We ran HSE on In-site Al complexed with added H near the boundary between amorphous Al2O3 and the (001) face of bixbyite In2O3 (6.6 Å into the bixbyite In2O3 from interface 1) (remark: one site in one model; a metastable level; involves a charge at which the stack's own anions bond to each other; its depth differs with its charge; this method missed its lab check) and found that its ε(+3/+2) − E_VBM of bixbyite In2O3 is 1.39 eV.
We ran r²SCAN on an extra Mo atom in low-density amorphous SiO2 (charge +1, mean over cells) (remark: not checked against measurements; the glass is a bond-switching model) and found that its energy barrier to migrate 10 Å from the most stable site is 0.77 eV.
When the reaction Si-O + H2S → Si-SH + H-O of one molecule with one Si-O bond in glassy phosphosilicate network of composition Si32P4O74 with 0.125 P atoms per Si (at one 1.62 Å bond picked as typical, with the attacked Si bonded to 4 O, and the leaving O to 2 Si at an angle of 148° to the bond, with the molecule beside it, before it reacts) is calculated with r2SCAN+rVV10 (remark: the glass is a bond-switching model), the Bader charge on the attacked Si atom is 3.27 e, the net Bader charge on the departing O is -1.65 e, the AIM charge on the sulfur atom from the reactant molecule is 0.09 e and the Bader charge q(H) of the transferred atom is -0.02 e.
When gaseous SnCl2(CO) (name: carbonyldichlorotin) is calculated with G0W0@ωB97X-D3(BJ)//ωB97X-D3(BJ) (remark: not checked against measurements), the ionisation energy of occupied level 2, counted from the highest, degenerate levels grouped is 11.1 eV, the ionisation energy of occupied level 3, counted from the highest, degenerate levels grouped is 11.4 eV, the ionisation energy of occupied level 4, counted from the highest, degenerate levels grouped is 11.6 eV, the ionisation energy of occupied level 5, counted from the highest, degenerate levels grouped is 12.0 eV, the ionisation energy of occupied level 6, counted from the highest, degenerate levels grouped is 12.7 eV and the ionisation energy of occupied level 7, counted from the highest, degenerate levels grouped is 14.7 eV.
We ran r²SCAN on the La-Cu pair (La_Al–Cu_i) in alpha-aluminum(III) oxide (R-3c) (charge +1) and found that its Bader charge on a single Al atom at 0.4 Å from the defect centre is 2.49 e, its mean Bader charge on 3 O atoms at 1.6 Å from the defect centre is -1.64 e, its mean Bader charge on 3 O atoms at 2.3 Å from the defect centre is -1.62 e, its mean Bader charge on 3 O atoms at 3.5 Å from the defect centre is -1.58 e, its mean Bader charge on 3 O atoms at 4.2 Å from the defect centre is -1.65 e and its Bader charge on a single Al atom at 4.8 Å from the defect centre is 2.51 e.
We ran PBEsol + Landauer transport on Zn at the Σ5 (310)[001] symmetric tilt grain boundary in fcc Al (substituting for Al, 3.96 solute atoms per nm²) (remark: the same calculation in r2SCAN missed its lab check on pure metals' clean boundaries; may not be converged) and found that its ΔRA relative to the clean boundary is 0.028 fΩ m², its specific resistance is 0.346 fΩ m², its mean probability of electron backscattering at the interface is 34.4 % and its Landauer conductance divided by cross-sectional area is 0.9953 ×10¹⁵ S/m².
We ran r2SCAN+rVV10 on a gain peak (mostly the symmetric Ge-H stretch of GeH3 bonded to Si) in the infrared difference spectrum (after less before, reacting groups only, field normal to the surface, 20 cm-1 line width) of the step Ge2H6(g) → GeH3* + GeH3* (at two neighbouring top atoms (bare Si and bare Si)) on otherwise H-terminated Si(111) (1.2 nm² cell) (remark: the product may have lower forms) and found that its harmonic wavenumber is 2124 cm^-1.
When an ordered monolayer of the phosphonic acid C12H27O3P (R-PO(OH)2 → RPO3H* + H*, R = dodecyl, H* on a surface anion) on bare β-Ga2O3(010) (2.91 molecules per nm², 2 per cell) is calculated with rev-vdW-DF2 (remark: not checked against measurements; the uncoated surface has a lower, rebuilt form; protons moved, so the layer isn't quite the equation's product; includes a rearrangement of the surface), the monolayer formation energy per molecule from the uncoated substrate and the vapor (negative values favorable) is -4.62 eV and the monolayer formation energy per unit area from the uncoated surface and the gas (negative if favourable) is -13.4 eV/nm².